{"compound": "CaHgGe (calcium mercury germanide)", "space_group": "P4/nmm", "method": "HSE06", "calculated energy band gap [eV]": 0.00}
{"compound": "K2RbAuBr2 (potassium rubidium gold bromide)", "space_group": "Imm2", "method": "HSE06", "bulk modulus B [GPa]": 12}